DFT results

Task: estimate the r2SCAN+rVV10 result for KAg2BS3 (#2).
Answer: net moment 0.00 μB/atom

Q: What does HSE06 give for wurtzite ZnS (P63mc)?
A: The computed band gap is 3.44 eV.
In experiments on ZnS (P63mc), the band gap is 3.91 eV (2H, 2 K, gap at Gamma).

Task: estimate the r2SCAN+U+rVV10 result for Tl2NiCoCl6 (P2/m).
Answer: density 5.20 g/cm³ and energy above competing phases 3 meV/atom

Task: estimate the r2SCAN+rVV10 result for Li2HgSc2Te5 (#160) (remark: without LO-TO splitting).
Answer: top optical phonon 319 cm-1

Q: What does HSE06 give for ZnMo3Se4 (P1)?
A: The computed band gap is 1.38 eV.

Task: estimate the r2SCAN+U result for K2Cr3F9 (#1).
Answer: density 3.37 g/cm³ and energy above competing phases 27 meV/atom

Task: estimate the r2SCAN result for PdF4 (#33).
Answer: density 4.88 g/cm³ and cohesive energy 2.88 eV/atom

Task: estimate the PBE+U result for cubic TlMnCl3.
Answer: largest atomic moment 4.47 μB, magnetisation 0.00 T and lead of parallel spins over the best other order -26 meV per magnetic atom
In experiments on TlMnCl3 (phase not stated), the ordered moment is 4.7 μB (for Mn, 4.2 K, neutron diffraction).